{"formula": "rhombohedral ordered Ag3In0.5Ga0.5", "sg": "R-3, no. 148", "xc": "r2SCAN", "DOS(EF) [per eV per atom]": 0.25}